Calculations on Hf7Ta (space group Im-3m) with DFT-PBEsol (remark: doubtful: the cell and its end members may not have kept one structure) yield an energy of mixing from Ta and Hf in the Im-3m structure of 33.69 meV/atom.